Ti4SnSb (space group P-3m1, #164) (2/2 superlattice) was studied in AM05 (remark: doubtful: it includes the strain energy of another functional's geometry), where its heat of formation equals -0.41 eV/atom.